Calculated properties

| Compound | Symmetry | System | Theory | Remark | Result |
|---|---|---|---|---|---|
| Co4 Fe1 Ni7 | P1̄ | (001) face, 6.0 Å slab | HSE03 | - | density of states within about 0.2 eV of the Fermi level 0.313 states/eV per atom; spin polarisation near the Fermi level -13.33 %; largest spin moment on one atom 3.326 μB |
| Au1 Pt3 Sb8 | R3̄ | (0001) face, 7.5 Å slab | r2SCAN+SOC | - | density of states within about 0.2 eV of the Fermi level 0.661 states/eV per atom |
| SrNi2In2 | - | (001) film, about 10 Å thick (on the ordered crystal's own axes), with Sn for the outermost In | PBEsol | doubtful | density of states within about 0.2 eV of the Fermi level 0.696 states/eV per atom |
| Co2 Fe3 Ni3 | P4mm | (110) face, 5.2 Å slab | PBEsol | - | density of states within about 0.2 eV of the Fermi level 1.165 states/eV per atom; spin polarisation near the Fermi level -65.21 %; largest spin moment on one atom 2.996 μB |
| SrIrZnSn | R3m | (11-20) surface, 8.8 Å film | optB86b-vdW | - | density of states within about 0.2 eV of the Fermi level 0.441 states/eV per atom |
| Au1 Cu1 Pt2 | R3̄m | (112̄0) face, 12.4 Å slab | r2SCAN+D3(BJ) | doubtful | density of states within about 0.2 eV of the Fermi level 0.682 states/eV per atom |
| Co1 Mo2 Ni1 | I4/mmm | - | SCAN+rVV10 | - | density of states within about 0.2 eV of the Fermi level 0.657 states/eV per atom; mean Fermi velocity 5.272 10⁵ m/s; spin polarisation near the Fermi level 29.66 %; largest spin moment on one atom 1.389 μB |
| nickel digermanide | Fm3̄m | (110) face, 10.0 Å slab | r2SCAN | - | density of states within about 0.2 eV of the Fermi level 0.347 states/eV per atom |
| Al1 Co1 Ni1 Ta1 | F4̄3m | - | r2SCAN | - | density of states within about 0.2 eV of the Fermi level 0.944 states/eV per atom; mean Fermi velocity 2.292 10⁵ m/s |
| Cu1 Ni2 Ti1 | Pmmn | (100) face, 4.2 Å slab | r2SCAN | - | density of states within about 0.2 eV of the Fermi level 0.657 states/eV per atom |
| Ir1 S4 Sn1 | C2/m | ultrathin sheet, 1-layer | HSE06+D3(BJ) | - | density of states within about 0.2 eV of the Fermi level 0.709 states/eV per atom |
| Ba1 In5 Ir2 | Immm | - | PBEsol | - | density of states within about 0.2 eV of the Fermi level 0.498 states/eV per atom |